First-principles data

Task: estimate the DFT-PBEsol result for Pd<sub>4</sub>Pt<sub>2</sub>Ge<sub>3</sub> (Amm2, no. 38) (remark: doubtful: it includes the strain energy of another functional's geometry).
Answer: ΔH<sub>f</sub> -0.5 eV/atom